* AlGaSe3 (space group Cmc21), (010)-plane biaxial strain: +2.4%: PET-OMat-S+D3(BJ) (machine-learned potential) energy relative to the unstrained cell 11.04 meV/atom, mean in-plane stress, positive in tension 3.144 GPa
* N4Sc2SnZn (space group Pm): PBEsol (remark: doubtful) hole mass (harmonic mean over directions) 1.619 m_e
* Co3IrSb4Ti4 (space group P-43m): HSE06 calculated smallest direct gap 1.133 eV, median energy of the optical transitions 4.077 eV
* MnNa2S4Sn (space group I-4), in the Na2MnSnSe4 lattice: PBEsol+DMFT largest lasting moment of a d shell in the paramagnet 4.739 μB, largest instantaneous moment of a d shell 4.767 μB